According to r2SCAN+rVV10, the band of the Si-O stretch of OH bonded to Si (mixed with the motion of the slab's own bonds; the higher in wavenumber of 2 such; 4 modes per cell) at the reacting site before the step O-H* + O-MoOCl3* → (O)2MoOCl2* + HCl (earlier: MoOCl4 binds at O-H and loses Cl as HCl) on amorphous SiO$_2$ surface model (OH coverage = 4.1 nm⁻²) (simulation cell of 1.5 nm²) (remark: such values missed their lab check in r2SCAN+rVV10; one small patch, and a learned potential made the glass) has an intensity-weighted band centre (harmonic) of 1022 cm⁻¹ and a harmonic wavenumber after deuteration (H → D) of 1003 cm⁻¹.
At the r2SCAN+rVV10 level, a loss peak (mostly the symmetric C-H stretch of CH3 bonded to N) in the infrared difference spectrum (after less before, reacting groups only, field normal to the surface, 20 cm-1 line width) of the step O-H* + O-SiMe2(NMe2)* → (O)2SiMe2* + HNMe2 (earlier: SiMe2(NMe2)2 binds at O-H and loses NMe2 as HNMe2) on amorphous InGaZnO$_4$ surface model (OH coverage = 6.9 nm⁻²) (simulation cell of 1.2 nm²) (remark: such values missed their lab check in r2SCAN+rVV10; one small patch, and a learned potential made the glass; the product may have lower forms) shows a harmonic vibrational wavenumber ν̃ of 2970 cm⁻¹.
At the r2SCAN+rVV10 level, the band of the C-H stretch of CH3 bonded to two Si (the 3rd highest in wavenumber of 3 such; one mode per cell) at the reacting site after the step SiMe3(NMe2) → SiMe3* + NMe2* on bare β-Si3N4(0001) (1.5 nm² cell) (remark: such values missed their lab check in r2SCAN+rVV10; the product may have lower forms) shows a harmonic vibrational wavenumber ν̃ of 2576 cm⁻¹, an anharmonic wavenumber ν̃_anh (Morse approximation) of 2362 cm⁻¹ and a harmonic wavenumber after deuteration (H → D) of 1870 cm⁻¹.
At the PBEsol level, the band of the antisymmetric B-Cl stretch of Cl bonded to B (one mode per cell) at the reacting site after the step BCl3(g) → BCl2* + Cl* (at two bonded surface atoms (bare Si and bare Si)) on otherwise H-terminated Si(110) (simulation cell of 1.3 nm²) (remark: the product may have lower forms) shows a harmonic vibrational wavenumber ν̃ of 885 cm⁻¹.